ZB gallium arsenide
functional: a model fitted to full electron-phonon transport (PBEsol, on bands fitted to HSE06's)
best power factor with electrons, as a mean over directions, by a model fitted to full matrix elements: 29 μW/(cm K²)

Na1 Se2 Tb1 (R-3m)
functional: a model fitted to full electron-phonon transport (PBEsol, on bands fitted to HSE06's)
remark: not converged
best power factor with electrons, as a mean over directions, by a model fitted to full matrix elements: 7.7 μW/(cm K²)

ordered Ga0.5Al0.5N (P3m1)
functional: a model fitted to full electron-phonon transport (PBEsol, on bands fitted to HSE06's)
best power factor with electrons, as a mean over directions, by a model fitted to full matrix elements: 19 μW/(cm K²)

CdAl2Se4 (Fd-3m)
functional: a model fitted to full electron-phonon transport (PBEsol, on bands fitted to HSE06's)
best power factor with electrons, as a mean over directions, by a model fitted to full matrix elements: 5.3 μW/(cm K²)

MoSeS (P-3m1)
functional: a model fitted to full electron-phonon transport (PBEsol, on bands fitted to HSE06's)
best power factor with electrons, as a mean over directions, by a model fitted to full matrix elements: 48 μW/(cm K²)